DFT results

[transition-state theory on RPBE//r2SCAN+rVV10] chlorine-terminated Ge(110) surface, reaction AsH3(g) + Cl* → AsH2* + HCl(g) (exchange with a surface group; the two bonds swap partners) at a surface Ge atom, 1.36 nm² cell (remark: not checked against measurements; includes the strain of a crowded layer): log10 of the rate of crossing the barrier in s⁻¹ (from the gas at 1 Torr, per free site, 300 °C) = -23.4, log10 of the rate of crossing the barrier in s⁻¹ (from the gas at 1 Torr, per free site, 400 °C) = -19.6, log10 of the rate of crossing the barrier in s⁻¹ (from the gas at 1 Torr, per free site, 500 °C) = -16.8
[transition-state theory on RPBE//r2SCAN+rVV10] β-Si3N4(0001) with 6.0 Cl and 6.0 NH per nm², etch step (*N)SiCl3 + HCl(g) → *NH + SiCl4(g) (HCl breaking the last Si-N back bond; once the site has reacted with 2 HCl), 1.50 nm² cell (remark: r2SCAN+rVV10 missed its lab check on barriers; includes the strain of a crowded layer): log10 of the rate of crossing the barrier in s⁻¹ (from the gas at 1 Torr, per free site, 25 °C) = -27.2, log10 of the rate of crossing the barrier in s⁻¹ (from the gas at 1 Torr, per free site, 250 °C) = -14.6, log10 of the rate of crossing the barrier in s⁻¹ (from the gas at 1 Torr, per free site, 600 °C) = -7.7
[transition-state theory on HSE06-D3(BJ)//r2SCAN+rVV10] α-cristobalite SiO2(101) slab with 4.9 single Si–OH groups per square nanometer of surface, reaction O-SiHCl2* + H2 → O-SiH2Cl* + HCl (co-reactant's ligand exchange; following O-H* + SiHCl3 → O-SiHCl2* + HCl; the grafted Si is bonded to one O of the surface), 1.63 nm² cell (remark: r2SCAN+rVV10 missed its lab check on barriers): log10 of the rate of crossing the barrier in s⁻¹ (from the gas at 1 Torr, per free site, 100 °C) = -23.5, log10 of the rate of crossing the barrier in s⁻¹ (from the gas at 1 Torr, per free site, 200 °C) = -17.7, log10 of the rate of crossing the barrier in s⁻¹ (from the gas at 1 Torr, per free site, 300 °C) = -13.9, log10 of the rate of crossing the barrier in s⁻¹ (from the gas at 1 Torr, per free site, 400 °C) = -11.2
[transition-state theory on r2SCAN+rVV10] Si(110), with one H on each top Si atom, etch step H2O2(g) → H2O (near the surface, with no covalent bond to it) + O (on the site's own Si and its neighbour Si), with the surface's Si-Si (the named bond) parted (the first reaction of H2O2 near the Si-Si chain bond of (*Si)(*SiH)2Si(OH)), 1.25 nm² cell (remark: this method missed its lab check on barriers; a structure isn't fully relaxed; another bond may react more easily): log10 of the rate of crossing the barrier in s⁻¹ (from the gas at 1 Torr, per free site, 25 °C) = -3.4, log10 of the rate of crossing the barrier in s⁻¹ (from the gas at 1 Torr, per free site, 250 °C) = -0.9, log10 of the rate of crossing the barrier in s⁻¹ (from the gas at 1 Torr, per free site, 600 °C) = 0.7, log10 of the rate constant of crossing the barrier in s⁻¹ (from the adsorbed state, 25 °C) = 0.7, log10 of the rate constant of crossing the barrier in s⁻¹ (from the adsorbed state, 250 °C) = 5.8, log10 of the rate constant of crossing the barrier in s⁻¹ (from the adsorbed state, 600 °C) = 8.5